First-principles data

MgSn2GeO4 (Pm, monoclinic) by r2SCAN+rVV10 => hole mass (harmonic mean over directions) 0.865 m_e